Calculations on O_i in a-InGaZnO$_4$ (site with a peroxide configuration at q = 0, O–Ga = 1.91 Å and O–In = 2.13 Å on one O, O–In = 2.19 and 2.33 Å on the other, E$_F$ at the CBM, referenced to ½O$_2$) with DFT (r2SCAN) (remark: a learned potential made the glass; not checked against measurements, and a related check on crystals missed; one site in one model) yield a charged-state formation energy (q = 0) of 0.79 eV.

Calculations on the reaction [C11H19O2]* + HfCl4 → Cl* + [C11H19O2]HfCl3 at a full inhibitor layer of 2,2,6,6-tetramethyl-3,5-heptanedione (enol) (bound by Hthd + OH* → C11H19O2* + H2O; 1.4 per nm²) on amorphous SiO$_2$ film surface with an areal OH density of 4.1/nm² (A = 1.45 nm² per cell) with rev-vdW-DF2//r²SCAN+rVV10 (remark: not checked against measurements; an unconfirmed saddle; one patch of a glass that a learned potential made; the reference layer relaxed to a lower form; the slab has a lower form) yield a ΔE‡ relative to the separated reactants of 1.45 eV and an activation barrier relative to the adsorbed state of 2.27 eV.